Calculations on a 2D sheet of HfZrTaS6 (+1.2% biaxial strain in its plane) with r2SCAN (remark: doubtful) yield a work function Φ of 5.24 eV.
Calculations on a 2D sheet of ZrSn3Se8 with PBEsol+SOC yield a work function Φ of 5.77 eV.
With LDA, we obtain for a 2D sheet of NbSnSe4 (+2% biaxial strain in its plane) a work function Φ of 5.78 eV.
Calculations on a 2D sheet of PtSeTe with LDA yield a work function Φ of 4.99 eV.